intermetallic Co2PdSn4 (R-3m, rhombohedral) / HSE06 / lowest optical phonon at the zone centre (negative if imaginary): 92.31 cm⁻¹